Computed values

Within PET-OMat-S (machine-learned potential), ZrRhGa (P-62m) is found to have a formation energy of -0.83 eV/atom.

Within r2SCAN, a Sb atom occupying a Se lattice site (Sb_{Se}) in Ba5Bi2OSe (No. 123) (1 in every 4 substituted) is found to have a lattice constant a of 5.198 Å, a lattice constant c of 12.88 Å, a mean distance from the doped site to its 2 nearest neighbours of 3.354 Å and a change in volume per atom of 1.396 %.

A Hg atom occupying a Ga lattice site (Hg_{Ga}) in Mg2GaPN4 (No. 31) (1 in every 4 substituted) was studied in PBEsol (remark: doubtful: the moment doesn't fit the electron count, so bands are partly filled on this k-mesh), where its net spin moment of the cell equals 0.629 μB and its largest spin moment on one atom equals 0.091 μB.

Pb substituting for Al (5-fold site) in Al2SiO5 (Pnnm) (1 in 8) was studied in PBEsol (remark: doubtful: the moment doesn't fit the electron count, so bands are partly filled on this k-mesh), where its net spin moment of the cell equals 0.500 μB and its largest spin moment on one atom equals 0.091 μB.

Mo7Ni (No. 229) was studied in PBEsol, where its density of states within about 0.4 eV of the Fermi level equals 0.901 states/eV per atom.

Within PBEsol, the (10-10) surface of FeGa2Al6 (P-62m) (12.1 Å film) is found to have a magnetic moment of 0.06 μB/atom.

BaSr4Ca (P4/mmm) was studied in PBEsol, where its elastic constant C33 equals 16.42 GPa, its elastic constant C44 equals 14.12 GPa and its Poisson's ratio (Hill average) equals 0.284.

Au substituting for Ag in La2AgCu3Al4 (P-4m2) (1 in 4) was studied in LDA (remark: doubtful: it includes the strain energy of another functional's geometry), where its substitution energy equals -1.02 eV.

Within r2SCAN, a (11-20)-oriented WMoCrC3 surface (No. 156) (slab thickness = 7.1 Å) is found to have a work function of 4.43 eV.

Within HSE06, a Ta atom occupying a vanadium lattice site (Ta_{V}) (site 2 of 2) in YInV2O8 (No. 119) (1 in every 6 substituted) (remark: doubtful: it includes the strain energy of another functional's geometry) is found to have a substitution energy of -0.50 eV.

Within PBEsol, RbMgBiCl6 (No. 149) is found to have a calculated widest gap near the Fermi level of 3.916 eV and a calculated gap between filled and empty levels of 3.916 eV.

Within PBEsol, a W atom occupying a Ti lattice site (W_{Ti}) in Heusler TiCo2Al (No. 225) (1 in every 8 substituted) is found to have a density of states within about 0.4 eV of the Fermi level of 0.583 states/eV per atom, a spin polarisation near the Fermi level of 36.64 %, a net spin moment of the cell of 9.867 μB and a largest spin moment on one atom of 0.724 μB.